Mn2FeO5 (space group Cmcm) by r²SCAN -> formation enthalpy -1.88 eV atom⁻¹
Ca2MgMoO6 (space group P21/c) by r²SCAN -> formation enthalpy -2.89 eV atom⁻¹
Ta2MoBAs (space group Cmcm) by r²SCAN+rVV10 -> formation enthalpy -0.43 eV atom⁻¹
cubic perovskite AgZnF3 by r²SCAN -> formation enthalpy -2.00 eV atom⁻¹